Computed values

Q: What does DFT-PBEsol give for Ca1 F1 S1 [C2/m] (remark: doubtful: it relaxed to a cell whose proportions differ from the given one's by over 8%)?
A: The V/N is 17.3 Å^3/atom.